Calculated properties

VCrFe2 (F-43m), (110) surface, 8.0 Å film by SOGGA -> theoretical band gap 0.00 eV
(11-20) rhombohedral intermetallic Pt$_3$Cu$_4$ surface (#160), 4.0 Å slab by HSE06 -> electron work function 4.83 eV
orthorhombic scandium sulfide Sc$_2$S$_3$ (#70) by B1WC -> theoretical largest energy gap near the Fermi level 1.980 eV, theoretical HOMO-LUMO gap 1.980 eV [measured: band gap 2.8 eV]
rhombohedral intermetallic La$_4$Ga$_2$Al (#166), substitutional tin on the gallium site, site fraction 1/8 by PET-OMAD-S (machine-learned potential) -> substitution energy E$_{sub}$ -0.52 eV
monoclinic ordered Cd$_{0.6}$Zn$_{0.4}$S$_{0.4}$Se$_{0.6}$ (#8), substitutional iodine on the selenium site (next to 1 Cd and 3 Zn), site fraction 1/9 by LDA (remark: doubtful: it includes the strain energy of another functional's geometry) -> substitution energy E$_{sub}$ 1.05 eV
monoclinic ordered SrNiSn$_{1.75}$Si$_{0.25}$ (#8) by HSE06 -> atomic volume 23.5 Å^3/atom
Mn4Co3 (R-3), Mg substituting for Mn (next to 6 Co and 2 Mn), 1 in 16 by r²SCAN -> lattice parameter a 10.80 Å, c 4.990 Å, average nearest-neighbor distance at the 8-coordinate dopant site 2.537 Å, relative change in volume per atom 0.391 %
Ga2Al3BN6 (R3), neutral Al vacancy, 48-atom cell by r²SCAN -> total magnetic moment per cell 3 Bohr magnetons, maximum site-projected spin moment 0.525 Bohr magnetons